DFT results

Q: What does HSE06 give for L21 MnCu₂Al (110) (thickness t = 4.1 Å)?
A: The WF is 4.35 eV.

Task: estimate the LDA result for the (110) surface of PdAuIn2 [P4/mmm] (7.0 Å film).
Answer: WF 4.70 eV